When monoclinic LaRh2CoB (No. 10) is calculated with GGA-PBEsol, the density of states within about 0.4 eV of the Fermi energy is 0.612 states/eV per atom, the spin polarization near the Fermi level is -49.05 % and the largest single-site spin moment (m_max) is 0.693 μ_B.
When the (10-10) facet of trigonal Na3Bi (No. 165) (slab thickness = 13.5 Å) is calculated with vdW-DF2 (remark: doubtful: it includes the strain energy of another functional's geometry), the specific surface energy is 0.36 J/m2.
When the (001) facet of monoclinic CsAu2F7 (No. 15) (slab thickness = 9.4 Å) is calculated with HISS+SOC (remark: doubtful: it includes the strain energy of another functional's geometry), the specific surface energy is 0.08 J/m2.
When substitutional Br on the Se site (BrSe) (site 2 of 5) in trigonal Pt5SSe5Te4 (No. 156) (1 in every 15 substituted) is calculated with rVV10, the density of states within about 0.4 eV of the Fermi energy is 0.384 states/eV per atom.